Simulation summary

formula	symmetry	system	theory	remark	formation energy [eV/atom]
TiPdNi4	F-43m, cubic	-	AM05	doubtful: it includes the strain energy of another functional's geometry	-0.35
Ga2SiSe	I-42d	-	LDA	-	-0.24
La4Sn3	R-3, rhombohedral	-	PET-OMAD-S (machine-learned potential)	doubtful: it relaxed to a cell whose proportions differ from the given one's by over 8%	-0.76
KGaSiS4	I-4, tetragonal	I-4 order with 33% unlike pairs	SevenNet-l3i5 (machine-learned potential)	-	-0.83
HfSnS2Te2	Imma, orthorhombic	-	LDA	doubtful: it includes the strain energy of another functional's geometry	-0.65
RhCo2Ir2Al5	P4/mmm, tetragonal	-	TM	-	-0.84
LiIrSn2O6	R3	-	MACE-MPA-0 (machine-learned potential)	-	-1.53
V2CuAl2Ga	I4/mmm, tetragonal	-	PET-OMat-S (machine-learned potential)	-	-0.19
WReS2Te2	P-3m1, trigonal	-	rev-vdW-DF2	-	-0.28
CaIrFeP2	I-4m2	-	TM	-	-0.81
W2Mo3Ni	Pmmm	-	HSE06	-	0.45
Ba2BiTaO6	Amm2, orthorhombic	-	rSCAN	doubtful: it includes the strain energy of another functional's geometry	-2.69
Pb3SeO6	R-3, rhombohedral	-	SevenNet-l3i5 (machine-learned potential)	-	-0.91
stannite Ag2CoSnS4	-	-	HSE06	doubtful: it includes the strain energy of another functional's geometry	-0.46
LaTaO4	Cmc21	-	PBEsol	-	-3.33
Hf4SnS8Te2	P3m1, trigonal	-	PBEsol	doubtful: it includes the strain energy of another functional's geometry	-1.25
CaIrSn2	Cmcm, orthorhombic	-	PBEsol	-	-0.62
GaAlSTeSe	P1	P1 order with 43% unlike pairs	AM05	doubtful: it includes the strain energy of another functional's geometry	-0.58
TiRh4Zn2Ge	P4/mmm, tetragonal	-	PBEsol	-	-0.68
Ta2VFe3	R-3m	-	SevenNet-0 (machine-learned potential)	-	-0.28
Nb2MoSe4Te2	P3m1, trigonal	-	r2SCAN	doubtful: it includes the strain energy of another functional's geometry	-0.76
Ca2MnO4	I4/mmm, tetragonal	-	RPA@r²SCAN	not the ground state	-2.74
AgMnTiSe4	Imma	-	r2SCAN	-	-0.84
NiZrO3	R-3, rhombohedral	-	PBEsol	-	-2.23